| Crystal | Space group | Case | Theory | Length of the most stretched Ir–N bond at 10% tensile strain [Å] | Length of the most stretched Ir–N bond at 12.5% tensile strain [Å] | Length of the most stretched Ir–N bond at 15% tensile strain [Å] | Length of the most stretched Ir–N bond at 17.5% tensile strain [Å] | Length of the most stretched Ir–N bond at 20% tensile strain [Å] | Length of the most stretched Ir–N bond at 22.5% tensile strain [Å] |
|---|---|---|---|---|---|---|---|---|---|
| TiN | Fm-3m, no. 225 | ordered alloy with Ir substituting for 1 of 8 Ti atoms, neutral Ti7IrN8 cell of symmetry Fm-3m, in tension along [100], other stresses relaxed | r²SCAN | 2.659 | 2.733 | 2.805 | 2.873 | 2.939 | 3.003 |